rhombohedral Li$_{2}$GeMoO$_{6}$ [R$\bar{3}$] (+4.5% shear strain between [11-20] and [1-100]) was studied in HSE06@PBE, where its calculated energy band gap equals 3.9 eV.